Computed values

We ran HSE06-D3(BJ)//r2SCAN+rVV10 on the etch step CH2F2(g) → CH2F (on 1 O) + F (on 1 W) (CH2F2 breaking its C-F bond) on pristine monoclinic WO3(001) (1.08 nm^2 surface supercell) (remark: not checked against measurements) and found that its adsorption energy of the reactant in the initial state, negative when bound is -0.49 eV and its energy of the product relative to the separated reactants is -0.19 eV. When a nearest-neighbor W_Hf–Ga_Hf pair in ordered Hf0.5Zr0.5O2 [Pc, monoclinic] (polar orthorhombic phase, Hf and Zr in alternate (001) planes, charge -2, spin 3/2, about C1 symmetry, nucleus: W with 6 O at 2.05 to 2.20 Å, part of the defect and with the most spin) is calculated with r2SCAN on HSE06 geometries (remark: transition-metal guests' couplings missed their lab check; the orbital term is left out, and may be large; the isotropic part lacks core polarization; in a test radical the isotropic part was over 25% off the all-electron value), the anisotropic ¹⁸³W hyperfine coupling constant b (A∥ = a + 2b) is -2.34 MHz. When a regular Al-O bond near the interface of SiO2 on the polar faces of Al0.25Ga0.75N (0.1 Å into the amorphous SiO2 from interface 1, the metal face, (0001), of Al0.25Ga0.75N against SiO2, total charge 0, reaction: Al-O + H2O → Al-OH + H-O) is calculated with r²SCAN (remark: one path at one site in one model; may include a change elsewhere in the stack; only H's modes are counted, with one too many at the saddle; not checked against measurements), the zero-point energy of the transition state minus that of the reactant state, with hydrogen is -0.024 eV, the zero-point energy correction to the forward activation energy, with deuterium is -0.017 eV, the ΔE_ZPE,rev (H) is -0.018 eV, the change in reverse barrier height due to zero-point energy, D case is -0.013 eV, the zero-point energy of the products minus that of the reactants, with hydrogen is -0.005 eV and the ΔE_ZPE (reaction, D) is -0.004 eV. When an O atom (bonded to 2 Ga and 1 Zn at 1.81 to 1.93 Å) in non-crystalline Ga-Zn oxide of metal composition Ga:Zn = 1:1 (quenched sample no. 6, free of defects) is calculated with LAK on r2SCAN geometries (remark: such values missed their lab check; a learned potential made the glass), the C_Q(¹⁷O) is 4.36 MHz. We ran optB88-vdW on rev-vdW-DF2 geometries on an ordered monolayer of the carboxylic acid C8H8O2 (R-COOH → RCOO* + ½ H2, R = benzyl) on unmodified iridium (111) (remark: this kind of calculation missed its lab check) and found that its packing density with the lowest energy per molecule among 3.93, 4.49 and 5.24 is 3.93 molecules/nm². We ran harmonic transition-state theory on rev-vdW-DF2 on the reaction Ru(PhEt)(chd)* → Ru(PhEt)* + chd* on Ru(10-15) precovered with 5.9 CO per nm² (1.69 nm² cell, PhEt: ethylbenzene, chd: 1,3-cyclohexadiene) (remark: this method missed its lab check on clean surfaces' barriers; the barrier may be far too high, as the path may not begin at the reactant's lowest pose; the barrier may be far too high, as the top wasn't joined to the reactant; no saddle, as the path falls straight to the products; may be too fast, as any rise to the separated fragments isn't counted) and found that its log10 of the probability of reaction per impinging gas molecule at 300 °C, provided the layer does not block it is 0.0. We ran r2SCAN on HSE06 geometries on a nearest-neighbor Li_Ga–F_O pair in monoclinic gallium oxide (charge +2, spin 3/2, on the Ga site with 4 O at a mean 1.84 Å and the O site with 4 Ga at a mean 2.01 Å, about Cs symmetry, nucleus: O with 3 Ga at 1.86 to 1.97 Å, 4.91 Å from the atom with the most spin, mean of 2 alike) (remark: the ground state is unsure) and found that its nuclear quadrupole coupling constant of ¹⁷O is 2.71 MHz and its Voronoi spin population of the atom is 0.166 electrons. When an O atom (bonded to 3 In; 3.54 Å from the defect) at an O vacancy holding one H (charge -1; as H on metal; the missing O was bonded to 3 In and 1 Ga; nearest metals Ga at 1.7 Å, In at 1.9 Å, In at 2.4 Å, In at 2.5 Å and In at 3.6 Å) in non-crystalline In-Ga oxide of metal composition In:Ga = 3:1 is calculated with r²SCAN (remark: not checked against measurements; a learned potential made the glass; it may ionize in a larger cell; metals trap two of the electrons, and in HSE06 such forms are almost never as stable as charge +1; without the cell's charged background, about 0.2 eV higher per unit of positive charge; with the core hole its sign may differ), the initial-state O 1s core-level binding energy shift relative to the O average in the defect-free film is -0.44 eV and the initial-state chemical shift of the O 1s XPS binding energy from the same atom's defect-free value is -0.09 eV. When an O atom (bonded to 2 Ga; to 3 Ga without the defect; 3.10 Å from the defect) at interstitial H (charge -1; as H on metal; nearest metals Ga at 1.6 Å, Zn at 2.1 Å, Ga at 2.3 Å, Ga at 2.9 Å and Ga at 3.1 Å) in non-crystalline Ga-Zn oxide of metal composition Ga:Zn = 2:1 is calculated with LAK on r2SCAN geometries (remark: such values missed their lab check; a learned potential made the glass; usually not the lowest form at this charge; includes a lasting rearrangement of the glass), the C_Q(¹⁷O) is 4.94 MHz. We ran HSE06 on Si on Hf's site next to W on Hf's site in monoclinic HfO2 [P21/c] (net spin 1 μB at charge +1 and 2 μB at charge 0, in a metastable form at charge +1) (remark: such values missed their lab check) and found that its E_rel (q = +1, from the q = 0 geometry) is 0.90 eV, its Huang-Rhys parameter for charge state +1, from the relaxed geometry of charge state 0 is 18, its effective vibrational energy ħΩ of the charge +1 state along the +1/0 configuration coordinate is 43 meV, its E_rel (q = 0, from the q = +1 geometry) is 0.93 eV, its Huang-Rhys parameter for charge state 0, from the relaxed geometry of charge state +1 is 19 and its effective vibrational energy ħΩ of the charge 0 state along the +1/0 configuration coordinate is 42 meV. When an O atom (bonded to 1 Al at 1.77 Å, 1 Hf at 1.99 Å and 1 Ti at 2.04 Å; bonded to the added Al; 2.0 Å into the monoclinic HfO2(010) from the electrode's outer plane) at Al on Hf's site (3.3 Å into the monoclinic HfO2(010) from the electrode's outer plane) in a stack of MIM structure with a monoclinic HfO2(010) dielectric and TiN(001) electrodes is calculated with r2SCAN ΔSCF (remark: atoms' shifts narrowly missed their lab check; one small model of the interface; the stack has a lower, rebuilt form; the shift's zero is unsure by a few tenths of an eV), the ΔBE(O 1s) vs. the defect-free m-HfO2(010) mean at 3–5.5 Å from the metal is -0.59 eV. We ran B3LYP-D4/C-PCM on the third intermediate in the aqueous cleavage of the Ta-O bond of TaO(OH)2-OTaO(OH)2 (a cluster model of Ta2O5) by oxalic acid (3 further explicit waters, etchant at 1 mol/L, a path on which the metal first binds the new group; at this point: with the bond whole and a new group other than water on the metal) and found that its Ta–O distance to the leaving group is 2.113 Å. When layered hexagonal AlN alloyed with Mg and Hf (8.33% and 8.33% of the cation sublattice, respectively), flat layers imposed (in-plane lattice fixed to that of wurtzite (0001) at +1% biaxial strain, one Al40Mg4Hf4N48 special quasirandom structure) is calculated with HSE06 on r2SCAN+rVV10 geometries (remark: not checked against measurements), the energy difference from the wurtzite film, E − E_film(wurtzite) is 254.8 meV per formula unit. When an In atom (bonded to 5 O at 2.03 to 2.32 Å) in non-crystalline In-Ga oxide of metal composition In:Ga = 1:2 (quenched sample no. 7, free of defects) is calculated with LAK on r2SCAN geometries (remark: such values missed their lab check, which had only other elements; a learned potential made the glass), the indium-115 quadrupolar coupling C_Q is -256 MHz. We ran HSE06 on H interstitial near the o-HfO2(100)/a-Al2O3 interface (6.3 Å into the orthorhombic HfO2 from interface 2, bonded to 1 O at charge +1, bonded to 2 Hf at charge -1, Fermi level at the VBM of orthorhombic HfO2, against H2 molecules) (remark: one site in one model; the H stays a proton, with its electrons on the stack's own atoms; not checked against measurements) and found that its ΔEf, charge state 0 is 2.87 eV. When the etch step (*N)2(*NH)SiH + HF(g) + NH3(g) → (*N)2(*NH)SiF + H2(g) + NH3(g) (HF replacing H, with NH3 as the proton's relay) on β-Si3N4(0001) surface with 6.0 Si-H and 6.0 NH groups per nm² (supercell cross-section 1.50 nm²) is calculated with HSE06-D3(BJ)//r2SCAN+rVV10 with a CCSD(T) cluster correction (remark: r2SCAN+rVV10 missed its lab check on barriers; a higher saddle may lie on the way; the saddle covers only part of the step), the activation energy from the adsorbed state is 1.59 eV, the energy of the transition state with respect to the infinitely separated reactants is 0.61 eV and the backward activation energy Ea,b (adsorbed products as reference) is 2.49 eV. When Cl-substituted 2H-MoS2 (P63/mmc, 2.08% of S replaced, N_Cl = 7.7×10²⁰ cm⁻³) (no SOC, bulk layered, periodic neutral dopants at the undoped r2SCAN+rVV10 lattice constants, m site) is calculated with HSE06 on r2SCAN+rVV10 geometries (remark: not checked against measurements), the computed energy gap of the pure host crystal is 1.489 eV. When the reaction P-O + HCl → P-Cl + H-O of one molecule with one P-O bond in BPSG with an atomic ratio B:P:Si = 3:2:14 (modeled as Si28B6P4O75) (single site picked for low TS energy, d(P–O) = 1.57 Å, attacked P coordination 4 O, leaving O coordination 1 P + 1 Si, ∠P–O–Si = 151°) is calculated with r2SCAN on r2SCAN+rVV10 geometries (remark: not checked against measurements; the glass is a bond-switching model), the reactant complex energy with respect to the isolated molecule and the empty glass is -0.24 eV. We ran rev-vdW-DF2 on atomic H adsorbed on Ni-terminated δ-Ni2Si(100) (axes b < a < c) precovered with 22.9 Ni per nm² (1.05 nm² cell) and found that its shortest H–Ni bond length between adsorbate and surface is 1.69 Å. We ran G₀W₀@r2SCAN + r2SCAN relaxation energies on Bi_S in zinc blende ZnS (remark: spin-orbit coupling matters here, and is left out; the host's gap may be too narrow; not converged with the cell's size; not checked against measurements) and found that its trap level Et − Ev (-/0) is 2.06 eV. We ran r2SCAN+rVV10 on AlN(0001) with every outermost Al singly capped (OH:H2O = 3:1), following OH → Br ligand exchange at 9.0 nm⁻² (1.00 nm^2 surface supercell) (remark: a rebuilt layer, which a real surface needn't reach; the polar slab has an unscreened field; the starting surface has a lower form) and found that its valence band maximum of the slab's upper half relative to vacuum is -7.28 eV and its LUMO level of the upper half of the slab relative to vacuum is -3.54 eV. We ran B3LYP-D4/C-PCM with no outer waters on the aqueous [Fe(C6H4O2)3]³⁻ ion (octahedral, sextet, ligand bound by 6 phenolic O; ligand, in any protonation state: catecholate) and found that its E_ZPE is 677.4 kJ mol⁻¹ and its CN(Fe) is 6. We ran r²SCAN on a nearest-neighbor N_O–Li_Zn pair in IGZO [P2/m, monoclinic] (with an ordered cation distribution, O site with local environment 2 Ga + 2 Zn, mean neighbour distance 2.03 Å, net spin moment 2 μB when the charge is +2 and 1 μB when it is +1, in a metastable geometry when it is +1) (remark: one charge is never the lowest (negative U); from an extrapolated curve; such values missed their lab check) and found that its E_rel (q = +2, from the q = +1 geometry) is 1.15 eV and its Huang-Rhys parameter for charge state +2, from the relaxed geometry of charge state +1 is 47. When a Cl atom (in Cl2MoO; bonded to Mo, and to Ti of the surface; Cl-Mo 2.44 Å, Cl-surface Ti 2.58 Å) of reacted MoOCl4 (split into Cl2Mo (on Si and Ti), O (on Si and Ti) and 2 × Cl (on Ti)) on bare C54-phase TiSi2(001) (adsorbed at a surface density of 0.64 × 10¹⁴ per cm²) is calculated with r2SCAN ΔSCF on r2SCAN+rVV10 geometries (remark: its lab check passed, but had no case like this; the thin slab distorts; the surface is metastable, as it has a lower form; other products may be lower), the Cl 2p3/2 BE (vs. EF, one-point calibration to experiment) is 198.30 eV. When Zn_Si in zinc blende Si0.5Ge0.5 (an ordered alloy, charge 0, spin 1, about C3v symmetry, nucleus: Si with 4 Ge at 2.40 to 2.41 Å, 2.4 Å from the atom with the most spin, mean of 6 alike) is calculated with r2SCAN on HSE06 geometries (remark: probably depends on the cell's size), the Voronoi spin population of the atom is 0.031 electrons. When a Ga atom (bonded to 4 O; 2.87 Å from the defect) at an O vacancy holding two H (charge +2; as one H on metal and a hydroxyl; the missing O was bonded to 2 Ga and 1 Zn; nearest metals Ga at 1.8 Å, Ga at 2.1 Å, Zn at 2.5 Å, Ga at 2.9 Å and Ga at 3.1 Å) in non-crystalline Ga-Zn oxide of metal composition Ga:Zn = 5:1 is calculated with r²SCAN (remark: not checked against measurements; a learned potential made the glass; without the cell's charged background, about 0.2 eV higher per unit of positive charge; with the core hole its sign may differ), the initial-state Ga 1s core-level binding energy shift relative to the Ga average in the defect-free film is 0.18 eV and the initial-state chemical shift of the Ga 1s XPS binding energy from the same atom's defect-free value is 0.15 eV. We ran ωB97M-V/C-PCM//B3LYP-D4 on aqueous-phase Si–H bond scission by H2O with H3PO4 assistance in the Si model cluster Si(SiH3)F2-H (associative pathway, 3 additional explicit waters, etchant concentration 1 mol/L) (remark: this method missed its lab check) and found that its ΔGRC relative to isolated reactants (T = 25 °C) is 17.0 kJ mol⁻¹, its Gibbs free energy of the first transition state (Si-O bond formation and H transfer) relative to the separated reactants at 25 °C is 69.0 kJ mol⁻¹, its G(adduct intermediate) − G(separated reactants) at 25 °C is 47.3 kJ mol⁻¹, its Gibbs free energy of TS2 (Si–H bond cleavage with H transfer) relative to the separated reactants at 25 °C is 71.8 kJ mol⁻¹ and its Gibbs free energy of the product complex relative to the separated reactants at 25 °C is -76.3 kJ mol⁻¹. When an intermediate formed when TiF4 undergoes gas-phase ligand exchange with Ga(CH3)3 to yield Ti(CH3)F3 and Ga(CH3)2F (singlet spin state, old bonds retained alongside the new) is calculated with ωB97X-D3(BJ), the entropy minus the summed entropies of the isolated reactants, all at 1 bar and 298 K is -160.3 J/(mol K) and the sum of Hirshfeld atomic charges Σq over the fragment from reactant 1 is -0.21 e. When antipolar orthorhombic (Pbca) Hf0.5Zr0.5O2 with Zn on 3.12% of the cation sites and compensating vacancies on 1.56% of the O sites (clamped to the polar phase's (001) plane at 0% biaxial strain, in its own lowest orientation, one quasi-random Zr16Hf15ZnO63 cell) is calculated with r2SCAN+rVV10, the Q_Bader(Zn), mean is 1.38 e, the Q_Bader(Hf), mean is 2.73 e, the Q_Bader(Zr), mean is 2.69 e and the Q_Bader(O), mean is -1.35 e. When Ga_i at the a-SiO2/a-InGaZnO4 interface (model no. 2) (z = 2.3 Å into a-SiO2 (z = 0 at interface 2), nearest bonded atoms 5 O at q = +3 and 1 O at q = +1) is calculated with r²SCAN (remark: one site in one model; shallow levels aren't counted; its depth differs with its charge), the thermodynamically stable charge state for all Fermi levels in the gap of amorphous InGaZnO4 is 3 e. When a nearest-neighbor N_O–Ca_Y pair in C-type yttrium oxide (charge +2, spin 1, on the Y site with 6 O at a mean 2.28 Å, about C1 symmetry, nucleus: Y with 5 O at 2.13 to 2.28 Å and 1 N at 2.67 Å, 2.67 Å from the atom with the most spin) is calculated with DD-PBE0 on HSE06 geometries (remark: the isotropic part lacks core polarization), the isotropic hyperfine constant a of yttrium-89 is -3.07 MHz and the ⁸⁹Y dipolar hyperfine coupling constant T (A∥ = A_iso + 2T) is -1.14 MHz. When the gas-phase dissociation FeCl2(CO)2 → FeCl2(CO) + CO is calculated with CCSD(T)//ωB97X-D3(BJ) (remark: not checked against measurements), the bond dissociation energy at 0 K is 0.57 eV.